Computed values

| Crystal | Symmetry | System | Theory | Remark | Result |
|---|---|---|---|---|---|
| fluorinated wurtzite ZnO(0001), with 5.6 bridging F per nm² | - | surface Zn atom (bonded to 3 O and F; 1.2 Å below the adsorbate-free surface's top heavy atom; one of 4 alike) beside reacted acetic acid (split into C2H3O2 (on Zn) and H (on F)), coverage 0.92 per nm² | HSE06 ΔSCF on r2SCAN+rVV10 geometries | its lab check passed, but had no case like this; the slab has an unscreened polarization field; the slab's own field lowers the top's lines by roughly 0.2 eV against the substrate's; its calibration, in a metal, may not carry over; other products may be lower | Zn 2p3/2 binding energy (referenced to the vacuum level of the adsorbate-free surface, calibrated to one measured line) 1027.32 eV |
| OH-terminated β-Ga2O3(010) with 5.8 terminal and 5.8 bridging hydroxyls per nm² | - | O atom (in C2H3O2; bonded to C, and to Ga of the surface; one of 2 alike) of the adsorbed product of the step OH* + AcOH → OAc* + H2O, coverage 0.73 per nm² | r2SCAN on r2SCAN+rVV10 geometries | the product may have lower forms | Q_Bader of O (ground state) -1.22 e; Bader charge of O with the core hole (hole charge included) -0.71 e; adsorbate's uptake of Bader electrons in response to core ionisation (overstates the charge transfer) 0.18; initial-state O 1s CLS range over like atoms (max − min) 0.10 eV |
| aqueous silicon–hydrogen bond oxidation in the Si(SiH3)3–H cluster model of Si with peracetic acid as the oxidizing agent | - | 3 further explicit waters, etchant at 1 mol/L, one-step oxidation | ωB97M-V/SMD//B3LYP-D4 | this method missed its lab check | electronic energy of the transition state relative to the separated reactants (Si-O forms, H-O forms, Si-H breaks, O-O breaks and H transfer) 93.4 kJ/mol |
| SiHOC(CH3)(CHC(CH3)(O)) on Ir(100) | - | - | rev-vdW-DF2 | - | Si–H bond distance in the adsorbate 1.49 Å |
| MoCl5 adsorbed on bare Pd(111) | - | coverage 0.95 per nm², intact | r2SCAN+rVV10 | - | total Bader charge summed over the adsorbate atoms, net of nuclear charge -0.66 e; adsorption-induced work function change 0.64 eV; magnitude of the net Hirshfeld spin moment on the adsorbate 1.52 μB |
| Al2O3/In0.5Ga0.5As(110) interface with a nearby oxygen vacancy | - | 1.1 Å into the amorphous Al2O3 from interface 1, the upper (110) face of In0.5Ga0.5As against Al2O3, total charge +1, reaction: H in the O vacancy → the vacancy + H on a nearby anion | HISS | one path at one site in one model; the reactants have a lower arrangement; not checked against measurements | ΔE_rxn 0.99 eV |
| RhCl3* → RhCl2* + Cl* on Rh(111) already carrying 23.8 × 10¹⁴ B adatoms/cm² | - | 1.01 nm² cell | r2SCAN+rVV10//rev-vdW-DF2 | the same calculation in rev-vdW-DF2 missed its lab check on clean surfaces' barriers; the layer has a lower arrangement that the search missed; the saddle has no imaginary mode on a rigid slab; the surface itself rearranges; counts from the reactant's rearranged layer; the saddle is mainly another motion than the bond's breaking; the slab's lower magnetic state isn't used; the clean surface's value is doubtful | change in transition-state energy from the clean surface, with both energies relative to the gas -0.68 eV |
| cubic Y2O3 | Ia-3, no. 206 | nickel-on-yttrium substitution, on the Y site with 6 O neighbours at a mean 2.28 Å, net spin 1 μB at charge +2 and 0 μB at charge +1, in a metastable form at charge +2 | DFT-HSE06 | the same atoms are lower as another defect | mass-weighted atomic displacement between the relaxed +2 and +1 charge states 2.84 amu^½ Å; maximum ionic displacement between the +2 and +1 charge states 0.19 Å |